{"compound": "B2CTe", "system": "two-dimensional structure, 180°-twisted bilayer, B-on-Te stacking", "method": "rev-vdW-DF2", "density of states within about 0.2 eV of the Fermi level [states/eV per atom]": 0.337, "binding energy of the two layers [J/m²]": 0.555}